DFT results

1. amorphous oxide with a metal composition of In:Ga:Zn = 2:1:2, Ga atom (bonded to 4 O at 1.80 to 1.88 Å), undefected host, quenched structure no. 4: DFT-r2SCAN (remark: such values missed their lab check; a learned potential made the glass) quadrupole coupling C_Q of ⁷¹Ga -14.9 MHz, field-gradient asymmetry η 0.71
2. bare NiO(100), etch step ClF3(g) → ClF2 (on 2 Ni) + F (on 1 Ni) (ClF3 breaking its Cl-F bond), 1.38 nm² cell: r2SCAN+rVV10 (remark: not checked against measurements; no Hubbard U) reaction energy (from the separated reactants to the product) -3.61 eV
3. β-silicon nitride, substitutional Sb on the Si site (SbSi), charge 0, spin 1/2, about Cs symmetry, nucleus: N with 3 Si at 1.71 to 1.74 Å, 4.54 Å from the atom with the most spin, mean of 2 alike: DFT-HSE06 (remark: this charge is never the stable one) principal ¹⁴N hyperfine value (smallest in size) 4.42 MHz, principal ¹⁴N hyperfine value (middle in size) 4.50 MHz, principal ¹⁴N hyperfine value (largest in size) 5.73 MHz, core-polarization part of the isotropic ¹⁴N hyperfine coupling -0.22 MHz
4. InGaZnO₄ quenched into the amorphous state at 270 K ps⁻¹, O atom (bonded to 1 In and 3 Zn; 3.00 Å from the defect) at an O vacancy holding two H (charge 0; as two H on metals; the missing O was bonded to 1 In, 1 Ga and 2 Zn; nearest metals Ga at 1.8 Å, Zn at 2.0 Å, In at 2.2 Å, Zn at 2.3 Å and In at 3.6 Å): DFT-r2SCAN (remark: not checked against measurements; a learned potential made the glass; with the core hole its sign may differ) initial-state O 1s binding-energy shift (relative to its element's mean in the defect-free film) -0.19 eV, initial-state O 1s binding-energy shift (relative to the same atom without the defect) 0.01 eV
5. SiFI_ads → SiI_ads + F_ads step on the Ru/Si-terminated surface of CsCl-type RuSi(110): optB88-vdW//rev-vdW-DF2 (remark: not checked against measurements) reaction energy (each species adsorbed separately) 0.56 eV
6. uncovered (0001) face of cobalt, surface Co atom (bonded to 9 Co, and to C of the adsorbate; level with the adsorbate-free surface's top heavy atom; one of 3 alike) beside reacted SiMe3Cl (split into C2H6Si (on Co), CH3 (on Co) and Cl (on Co)), adsorption density 1.19 nm⁻²: RPBE ΔSCF on r2SCAN+rVV10 geometries (remark: its lab check passed, but had no case like this; its calibration, in a metal, may not carry over; other products may be lower; about the mean of a spin-split line) core-level Co 2p3/2 binding energy (from the Fermi level, calibrated to one measured line) 778.16 eV
7. Pt2CdZn [P4/mmm]: r2SCAN + Boltzmann transport (remark: this method missed its lab check) phonon-limited resistivity at 295 K (along a) 3.85 μΩ cm, phonon-limited resistivity at 295 K (along c) 2.70 μΩ cm, phonon-limited resistivity at 295 K (averaged over directions) 3.37 μΩ cm
8. gaseous SnEtCl3⁻, doublet, anion of: trichloro(ethyl)tin: ωB97X-D3(BJ) Hirshfeld charge on the Sn atom 0.34 e, Hirshfeld charge on the ethyl ligand -0.22 e, Hirshfeld charge on each Cl atom -0.37 e, Hirshfeld spin population on the Sn atom 0.47, Hirshfeld spin population on the ethyl ligand 0.08, Hirshfeld spin population on each Cl atom 0.15
9. a shorted capacitor of tetragonal (P4mm) PbTiO3 (001) between SrO-ended SrRuO3(001) electrodes, 21 cation planes thick, ending in TiO2, cubic perovskite SrRuO3 strained to fit the film, abrupt single-domain model: RPBE on r2SCAN+rVV10 geometries (remark: the same calculation in r2SCAN+rVV10 missed its lab check; sensitive to spin; carriers spilled into the film in r2SCAN+rVV10, so barriers and fields reflect a pinned band edge, not the interface; includes any change in the interface's bonding) change in the electron barrier on polarization switching (pointing away from the electrode minus toward it) 1.52 eV
10. Si nitride Si-N bond cleavage by H₂PO₄⁻ (Si(OH)₃-NHSiH₃ cluster, aqueous phase), 3 additional explicit water molecules, 1 M etchant, associative mechanism: ωB97M-V/SMD//B3LYP-D4 (remark: this method missed its lab check; the change with temperature is unreliable; ωB97M-V's Si-N barriers are far below those from measured etch rates) Gibbs energy barrier at 80 °C (largest rise from the reactants or any minimum reached first) 72.0 kJ/mol, log10 of the Eyring rate per bond in s⁻¹ (80 °C, 1 mol/L of etchant) 2.2, Gibbs energy barrier at 160 °C (largest rise from the reactants or any minimum reached first) 88.4 kJ/mol, log10 of the Eyring rate per bond in s⁻¹ (160 °C, 1 mol/L of etchant) 2.3
11. gas-phase dissociative ionization e⁻ + HNsBu2 → CH3CH2CH(CH3)NH + CH3CHCH2CH3⁺ + 2 e⁻, parent molecule: di-sec-butylamine: ωB97M-V//ωB97X-D3(BJ) thermochemical threshold energy at 0 K 10.52 eV
12. BN [F-43m], cleavage on the (110) plane, cut between atomic planes 1.28 Å apart, with B and N outermost on both sides: r2SCAN+rVV10 on r2SCAN geometries (remark: not checked against measurements) relaxed work of separation (both faces together, in the 1×1 cell) 6.52 J/m², rigid work of separation (both faces together, unrelaxed) 10.42 J/m², peak traction (in rigid separation, estimated at r2SCAN's peak opening) 92.0 GPa
13. isolated slab with 4 metal-atom layers built from bulk ferroelectric Pca21 ZrO₂ in the (001) orientation, polar c axis, 27 Å² surface cell with 2 H₂O adsorbed per face and 1 H⁺ moved from the P+ face to the P− face: r2SCAN+rVV10 (remark: not checked against measurements) change from the bulk in the spacing between cation layers 1 and 2 (counted from the polarization's positive face) -0.3 %, change from the bulk in the spacing between cation layers 2 and 3 (counted from the polarization's positive face) -0.2 %, change from the bulk in the spacing between cation layers 3 and 4 (counted from the polarization's positive face) -0.6 %
14. (111) MgO/BeO superlattice in the rock-salt structure, alternating layers 4 and 2 cation planes thick, mechanically free: HSE06 on r2SCAN+rVV10 geometries (remark: not checked against measurements; the rock-salt cell is partly reconstructed) energy relative to 0.667 rock-salt MgO + 0.333 wurtzite BeO 238.9 meV per formula unit
15. breakdown of RhH(CO)₂ already adsorbed on rhodium (111) into RhH(CO)* and CO*: harmonic transition-state theory on optB88-vdW//rev-vdW-DF2 (remark: the same calculation in rev-vdW-DF2 missed its lab check on barriers) log10 of the forward rate constant in s⁻¹ (200 °C) 10.8, log10 of the forward rate constant in s⁻¹ (300 °C) 11.3, log10 of the forward rate constant in s⁻¹ (400 °C) 11.6, log10 of the backward rate constant in s⁻¹ (300 °C, per site at unit coverages) 11.4
16. α-aluminum oxide [R3̄c], interstitial N atom (Nᵢ): DD-RSH-CAM (remark: the guest may have taken a host atom's site) distance from the N atom to its nearest neighbour, Al (charge -3) 1.85 Å